AlN, Ti-Li pair (Ti_Al–Li_Al), charge -2, spin 1/2, about Cs symmetry, nucleus: N with 3 Al at 1.85 to 1.89 Å and 1 Ti at 2.03 Å, 2.03 Å from the atom with the most spin, mean of 2 alike by PBEsol on HSE06 geometries => ¹⁴N isotropic hyperfine coupling constant -2.31 MHz, axial part b of the ¹⁴N hyperfine interaction (A∥ = a_iso + 2b) 1.08 MHz, ¹⁴N nuclear quadrupole coupling constant -0.48 MHz, net spin within the atom's Voronoi cell 0.026 electrons
wurtzite GaN (space group P63mc), Mg on Ga's site next to Mn on Ga's site, charge +1, spin 1, about Cs symmetry, nucleus: N with 1 Mn at 1.76 Å, 2 Ga at 2.02 Å and 1 Mg at 2.14 Å, 1.76 Å from the atom with the most spin by DD-PBE0 on HSE06 geometries => ¹⁴N isotropic hyperfine coupling constant -2.42 MHz, axial part b of the ¹⁴N hyperfine interaction (A∥ = a_iso + 2b) -2.19 MHz, net spin within the atom's Voronoi cell -0.019 electrons
β-Si3N4 (space group P63/m), B on Si's site next to Ti on Si's site, charge 0, spin 1/2, about Cs symmetry, nucleus: N with 3 Si at 1.74 to 1.75 Å, 2.82 Å from the atom with the most spin, mean of 2 alike by r2SCAN on HSE06 geometries (remark: in a test radical the isotropic part was over 25% off the all-electron value) => ¹⁴N isotropic hyperfine coupling constant 7.40 MHz, axial part b of the ¹⁴N hyperfine interaction (A∥ = a_iso + 2b) 5.02 MHz
BN (space group F-43m), Fe on B's site, charge -1, spin 2, about D2d symmetry, nucleus: N with 4 B at 1.54 to 1.57 Å, 3.98 Å from the atom with the most spin, mean of 4 alike by r2SCAN on HSE06 geometries (remark: in a test radical the isotropic part was over 25% off the all-electron value) => ¹⁴N isotropic hyperfine coupling constant 1.30 MHz, axial part b of the ¹⁴N hyperfine interaction (A∥ = a_iso + 2b) 0.21 MHz
Si2N2O (space group Cmc21), F on O's site next to N on O's site, charge +1, spin 1/2, about Cs symmetry, nucleus: N with 2 Si at 1.70 Å, part of the defect and with the most spin by r2SCAN on HSE06 geometries (remark: in a test radical the isotropic part was over 25% off the all-electron value) => ¹⁴N isotropic hyperfine coupling constant 48.8 MHz, axial part b of the ¹⁴N hyperfine interaction (A∥ = a_iso + 2b) 37.4 MHz